According to DFT (LDA), a sheet of InGaS2 (P3m1) (4 layers) has a calculated bandgap energy of 0.78 eV.